Computed values

1. aminated (001) surface of monoclinic HfO2 with bridging NH2 and OH densities of 3.8 and 3.8 nm⁻², respectively, reaction MoO2Cl2 → MoO2Cl(H)* + Cl* (addition of the surface's O-H to its oxo ligand, with what it took from the surface in brackets, in which further bonds part too), cell footprint 1.06 nm², gas pressure set to 10 Pa: transition-state theory on r2SCAN+rVV10 (remark: this method missed its lab check on sticking probabilities; a lower path may exist; other bonds change too; the product can fall back, so it assumes a further step that takes 1 s; the saddle may be that of another motion; the slab has a lower form; with estimated vibrations) log10 of the site-normalised net rate (s⁻¹) at 150 °C, parallel reactions not considered -1.9, log10 of the site-normalised net rate (s⁻¹) at 250 °C, parallel reactions not considered -1.3, log10 of the site-normalised net rate (s⁻¹) at 350 °C, parallel reactions not considered -1.2, log10 of the site-normalised net rate (s⁻¹) at 450 °C, parallel reactions not considered -2.2
2. TiN (100), bare, reaction RuCpEt(CO)2 → Ru(C5H5)Et(CO)* + CO* (RuCpEt(CO)2 = dicarbonyl(cyclopentadienyl)(ethyl)ruthenium) at a full inhibitor layer of bis(dimethylamino)dimethylsilane (bound by SiMe2(NMe2)2 → SiC4H12N* + C2H6N*; 1.1 per nm²), cell footprint 1.78 nm², gas pressure set to 10 Pa: transition-state theory on optB88-vdW//r2SCAN+rVV10 (remark: not checked against measurements; from a constrained structure, not a true saddle; its electronic state is in doubt; with estimated vibrations) log10 k_fwd (k_fwd in s⁻¹, adsorbed reactant) at 250 °C -0.5